First-principles data

A neutral Rb vacancy in RbKSb2S4 [C2] (32-atom cell, from the pure elements) was studied in OFR2 (remark: doubtful: it includes the strain energy of another functional's geometry), where its formation energy equals 3.45 eV.